Computed values

1. cubic indium phosphide (#216), Si substituting for P at the In core of a 30° Shockley partial, Burgers vector 1/6⟨112⟩, line along ⟨110⟩, glide plane (111), core structure: glide set, with its core atoms paired along the line, one defect per 16.7 Å of line: r²SCAN nearest-neighbor distance of Si at the dislocation core, charge state +1 2.49 Å, Löwdin atomic charge of Si at the dislocation core (defect charge state +1) -0.30 e, distance r from the core center, most stable site, charge state +1 2.2 Å, percentage excess in Voronoi volume, in the pristine core, at its preferred site in charge state +1 0.0 %
2. tetragonal molybdenum disilicide (#139), Zr impurity, chemical potentials bounded by the elemental phases or spontaneous vacancy formation, competing compounds not considered: r²SCAN (remark: this method missed its lab check; may not be converged with the cell's size; this route is in doubt) equilibrium activation energy Q for diffusion via Mo vacancies in the Mo-rich limit, measured from its lowest-energy site 10.04 eV, Q (V_Mo mechanism, equilibrium, Si-rich, from the most stable site) 8.61 eV